First-principles data

hexagonal Sc₅Ge₃ (space group P6₃/mcm) by GGA-PBE → net spin moment 0.00 μB/atom
monoclinic Pd₇Ga₂ (space group C2/m) by GGA-PBE → net spin moment 0.00 μB/atom
PtTeSe (space group P3m1) by r2SCAN+D3 → net spin moment 0.00 μB/atom
Ni4Rh5H3 (space group Immm) by r2SCAN meta-GGA → net spin moment 0.63 μB/atom
triclinic Cr₃O₈ (space group P1̄) by HSE06 hybrid DFT → net spin moment 0.00 μB/atom
monoclinic Tl₂Np₂O₇ (space group C2/m) by r2SCAN meta-GGA → net spin moment 0.00 μB/atom
Gd2Pd5Ag (space group P4/mmm) by r2SCAN meta-GGA → net spin moment 0.00 μB/atom
monoclinic Cs₂AgAuCl₆ (space group P2₁) by r2SCAN+rVV10 → net spin moment 0.00 μB/atom
monoclinic AgFe₂F₃ (space group C2) by r2SCAN+U → net spin moment 0.00 μB/atom
monoclinic Ba₂TiOF₆ (space group Cc) by r2SCAN meta-GGA → net spin moment 0.00 μB/atom
orthorhombic La₂AlGe₂ (space group Cmcm) by DFT-LDA → net spin moment 0.00 μB/atom
hexagonal Th₅Si₃N (space group P6₃/mcm) by r2SCAN meta-GGA → net spin moment 0.00 μB/atom
orthorhombic Cu₂SiSe₃ (space group Imm2) by HSE06 hybrid DFT → net spin moment 0.00 μB/atom
cubic MgTiAu₂ (space group Fm3̄m) by r2SCAN meta-GGA → net spin moment 0.00 μB/atom
rhombohedral K₃Cu₃P₂ (space group R3̄m) by GGA-PBE → net spin moment 0.00 μB/atom
In2AlN3 (space group P63mc) by r2SCAN meta-GGA → net spin moment 0.00 μB/atom
trigonal cesium scandium double molybdate (space group P3̄m1) by HSE06 hybrid DFT → net spin moment 0.00 μB/atom
tetragonal Ba₂SnSb₄ (space group P4̄m2) by GGA-PBE → net spin moment 0.00 μB/atom
rhombohedral K₂Ho₄O₇ (space group R32) by r2SCAN meta-GGA (remark: 4f moments left out) → net spin moment 0.00 μB/atom
tetragonal Sc₄FeOsTl₂ (space group P4/mmm) by r2SCAN meta-GGA → net spin moment 0.13 μB/atom
monoclinic Ba₅Lu₂Hf₅O₁₈ (space group P2₁) by HSE06 hybrid DFT → net spin moment 0.00 μB/atom
tetragonal Gd₅TiCo₂ (space group I4/mcm) by GGA-PBE → net spin moment 3.13 μB/atom
hexagonal Ni₂As (space group P6̄2m) by r2SCAN meta-GGA → net spin moment 0.00 μB/atom
tetragonal Ba₃CaBi₂ (space group P4/mmm) by r2SCAN meta-GGA → net spin moment 0.00 μB/atom
orthorhombic BeMnF₄ (space group Pnma) by r2SCAN+U (remark: the magnetic order is undecided) → net spin moment 0.00 μB/atom
NaNiO2 (space group P21/c) by r2SCAN+U (remark: the magnetic order is undecided) → net spin moment 0.00 μB/atom
Sr2(HSO4)2(SO4) (space group P-1) by r2SCAN+rVV10 → net spin moment 0.00 μB/atom
hexagonal Hg₃AsSe₄Br (space group P6₃mc) by r2SCAN+rVV10 → net spin moment 0.00 μB/atom
tetragonal LaRuAuP₂ (space group P4/nmm) by r2SCAN meta-GGA → net spin moment 0.00 μB/atom
LiFeScS3 (space group Cmc21) by r2SCAN+rVV10 → net spin moment 0.00 μB/atom
rhombohedral Li₂MnWO₆ (space group R3) by r2SCAN+U → net spin moment 0.00 μB/atom
triclinic GeAs₄Te₇ (space group P1̄) by rev-vdW-DF2 → net spin moment 0.00 μB/atom